First-principles data

rhombohedral Fe3 O24 P6 Ti1 (#146) by r²SCAN+U → formation energy from the elements -2.06 eV/atom
rhombohedral Mn9 Nb2 Zr1 (#166) by DFT-r2SCAN → formation energy from the elements -0.01 eV/atom
Sr8NiPd2 (C2/m) by r²SCAN+rVV10 → formation energy from the elements -0.15 eV/atom
monoclinic C18H14N4OS (#4) by r²SCAN+rVV10 → formation energy from the elements -0.01 eV/atom
USCl3 (Imma) by r²SCAN+rVV10 → formation energy from the elements -1.79 eV/atom
FrTlNiF6 (Imma) by r²SCAN+U → formation energy from the elements -2.37 eV/atom
tetragonal Au12 Mg1 Pd3 (#123) by DFT-r2SCAN → formation energy from the elements -0.17 eV/atom
tetragonal Mo1 Sb4 V4 (#87) by DFT-r2SCAN → formation energy from the elements -0.18 eV/atom
gamma-Ag9In4 by DFT-r2SCAN → formation energy from the elements -0.06 eV/atom
orthorhombic Hf3 Rh5 (#65) by DFT-r2SCAN → formation energy from the elements -0.94 eV/atom
triclinic Cs1 Hf1 Ni1 S3 (#2) by DFT-r2SCAN → formation energy from the elements -1.46 eV/atom
monoclinic Mg3 Pt2 Si4 (#12) by DFT-r2SCAN → formation energy from the elements -0.47 eV/atom